a bilayer of H-WSTe (S-W-Te from the bottom) in AbA BaB stacking (sites lettered from the bottom, anions in capitals) was studied in DFT (LDA) (remark: not checked against measurements; rough, as the gap is nearly or fully closed), where its valence band edge referenced to the upper vacuum level equals -3.437 eV and its CB edge position vs. top vacuum level equals -3.295 eV.